We ran r²SCAN on orthorhombic Hf2PdZnGe2 [Pmc21] and found that its mean Bader basin volume (Hf) is 14.9 Å³, its mean Bader basin volume (Pd) is 18.7 Å³, its mean Bader basin volume (Zn) is 13.8 Å³ and its mean Bader basin volume (Ge) is 19.1 Å³.

When tetragonal ScCoIrB2 [I-4m2] is calculated with r²SCAN, the mean Bader basin volume (Sc) is 9.6 Å³, the mean Bader basin volume (Co) is 11.0 Å³, the mean Bader basin volume (Ir) is 17.6 Å³ and the mean Bader basin volume (B) is 9.0 Å³.

We ran r2SCAN+U on orthorhombic Sr4CoFeO8 [Cmmm] and found that its mean Bader basin volume (Sr) is 16.1 Å³, its mean Bader basin volume (Co) is 7.1 Å³, its mean Bader basin volume (Fe) is 6.3 Å³ and its mean Bader basin volume (O) is 13.3 Å³.

When monoclinic C5H7AgO2 [P21/c] is calculated with r2SCAN+rVV10, the mean Bader basin volume (Ag) is 18.9 Å³, the mean Bader basin volume (H) is 6.0 Å³, the mean Bader basin volume (C) is 8.5 Å³ and the mean Bader basin volume (O) is 13.5 Å³.